DFT results

ScGa3O6 (space group Cm), +3% biaxial strain in the (001) plane, other dimensions held / PBEsol / electron effective mass 0.28 m_e